{"compound": "Co3Pt13", "space_group": "Amm2", "method": "r2SCAN meta-GGA", "saturation magnetization [T]": 0.57, "spin polarization at the Fermi level [%]": -35}
{"compound": "Sr₆Pt₂In", "space_group": "Immm", "method": "r2SCAN meta-GGA", "saturation magnetization [T]": 0.035, "spin polarization at the Fermi level [%]": -36}